DFT results

When Si<sub>6</sub>Ge<sub>5</sub>C in #157 is calculated with PET-MAD-S 1.6 (machine-learned potential), the bulk elastic modulus is 93 GPa. When FeIr2Rh in I4/mmm is calculated with PET-OMat-S (machine-learned potential), the bulk elastic modulus is 164 GPa. When ordered Cu<sub>2</sub>CdSi<sub>0.5</sub>Ge<sub>0.5</sub>Se<sub>2</sub>Te<sub>2</sub> in #1 is calculated with PET-MAD-S 1.6 (machine-learned potential), the bulk elastic modulus is 55 GPa. We ran GGA-PBEsol on Sc3GaO in Cmcm and found that its bulk elastic modulus is 108 GPa. When NiRhF<sub>6</sub> in #149 is calculated with r²SCAN, the bulk elastic modulus is 87 GPa. When Pt<sub>3</sub>Cu<sub>2</sub> in #83 is calculated with MEAM (force field), the bulk elastic modulus is 208 GPa. We ran r²SCAN on Cs4K4Te3Se in I4mm and found that its bulk elastic modulus is 14 GPa. We ran PET-MAD-S 1.6 (machine-learned potential) on ordered Cd<sub>0.25</sub>Hg<sub>0.25</sub>Zn<sub>0.5</sub>Se in #6 and found that its bulk elastic modulus is 52 GPa. When Rh3Cu7 in C2/m is calculated with PET-OMat-S (machine-learned potential), the bulk elastic modulus is 170 GPa. When Ag<sub>2</sub>CdSnS<sub>2</sub>Se<sub>2</sub> in #42 is calculated with GGA-PBEsol, the bulk elastic modulus is 57 GPa. When BeZn<sub>2</sub>SSe<sub>2</sub> in #44 is calculated with GGA-PBEsol, the bulk elastic modulus is 74 GPa. When Ba<sub>2</sub>Sr<sub>2</sub>IrS<sub>6</sub> in #155 is calculated with MACE-MPA-0 (machine-learned potential), the bulk elastic modulus is 24 GPa. When Sc4Ni2GaGe4 in C2/m is calculated with r²SCAN, the bulk elastic modulus is 111 GPa. When Sr<sub>4</sub>MgIn<sub>3</sub> in #166 is calculated with r²SCAN, the bulk elastic modulus is 28 GPa. When CaZnO<sub>2</sub> in #62 is calculated with rigid-ion Morse (force field), the bulk elastic modulus is 124 GPa. When NaLiB12C2 in Pm is calculated with r²SCAN, the bulk elastic modulus is 199 GPa. When ordered Hf<sub>0.5</sub>Zr<sub>1.5</sub>Au in #99 is calculated with GGA-PBEsol, the bulk elastic modulus is 135 GPa. When AgCu<sub>3</sub> in #129 is calculated with PET-OMAD-S (machine-learned potential), the bulk elastic modulus is 141 GPa. We ran HSE on CoPt3 in Pmmm and found that its bulk elastic modulus is 225 GPa. We ran PET-OMat-S (machine-learned potential) on PtGeSb in #14 and found that its bulk elastic modulus is 107 GPa. We ran EAM (force field) on Ta<sub>5</sub>Cu in #12 (remark: doubtful: it relaxed to a cell whose proportions differ from the given one's by over 8%) and found that its bulk elastic modulus is 152 GPa. We ran GGA-PBEsol on HgMg<sub>2</sub>S<sub>2</sub>Se in #8 and found that its bulk elastic modulus is 54 GPa. We ran PET-OMat-S (machine-learned potential) on ScHf<sub>5</sub>C<sub>6</sub> in #12 and found that its bulk elastic modulus is 222 GPa. We ran MACE-MPA-0 (machine-learned potential) on YBiC<sub>3</sub>N<sub>6</sub> in #161 and found that its bulk elastic modulus is 83 GPa.